{"compound": "Cd3Zn3SeTe5", "space_group": "P2/m", "method": "PBEsol+D3(BJ)", "electronic DOS in a window of about ±0.4 eV centered on the Fermi energy [states/eV per atom]": 0.357}